First-principles data

Calculations on monoclinic ZnGaPO (P2) with r2SCAN+rVV10 yield a cell volume per atom of 15.8 Å3/atom.

Calculations on triclinic LaBN2 (P-1) with r2SCAN+rVV10 yield a magnetic moment of 0.00 Bohr magnetons per atom.

Calculations on monoclinic AgCuRhTiO4 (C2/m) with r2SCAN+U yield a formation energy from the elements of -1.58 eV per atom.

Calculations on Cu2Sb-type MnAlGe with DFT (PBEsol) yield a maximum on-site magnetic moment of 1.72 μ_B, a magnetization of 0.47 T, a magnitude of the spin polarization at the Fermi level of 59 % and an E(lowest non-FM order) − E(FM) of 7 meV per magnetic atom. Experimentally, it has an ordered moment of 1.7 μB (Cu2Sb type, for Mn, M(I) site) and a saturation magnetisation of 0.36 T.

Calculations on orthorhombic Fe12Pd4N3 (Pmm2) with r2SCAN meta-GGA yield a maximum on-site magnetic moment of 3.20 μ_B, a magnetization of 1.85 T, a magnitude of the spin polarization at the Fermi level of 62 % and an E(lowest non-FM order) − E(FM) of 21 meV per magnetic atom.

With r2SCAN+rVV10, we obtain for tetragonal PbBiO2Br (I4mm) a magnetic moment of 0.00 Bohr magnetons per atom.

With r2SCAN+rVV10, we obtain for Ti3PtP2 (Pm) a magnetic moment of 0.02 Bohr magnetons per atom.

Calculations on VAu3 (Pm-3m) with r2SCAN+rVV10 yield a magnetic moment of 0.00 Bohr magnetons per atom.

With r2SCAN meta-GGA, we obtain for tetragonal MoMn3Al2Ge2 (P-4m2) a ρ of 6.73 g/cm^3, an energy relative to competing phases of 119 meV per atom, an E_coh of 3.92 eV per atom and a density of states at the Fermi level of 0.41 per eV per atom.

Calculations on cubic Nb4Fe4CoSb4 (P-43m) (double counting: fixed, bands: r2scan, kelvin: 600) with r2SCAN+DMFT at 600 K with a fixed double counting, paramagnetic yield a band gap of the paramagnetic state from DMFT of 0.0 eV, a largest screened local moment along one axis from paramagnetic DMFT of 0.83 μ_B and a largest DMFT instantaneous local moment m_inst along the spin quantisation axis of 1.69 μ_B.

Calculations on rhombohedral Si2O3 (R-3c) with r2SCAN meta-GGA yield a formation energy from the elements of -2.59 eV per atom.

With r2SCAN meta-GGA, we obtain for a (20-1)-oriented monoclinic B2S3 surface (C2) a surface energy γ of 0.09 J/m2.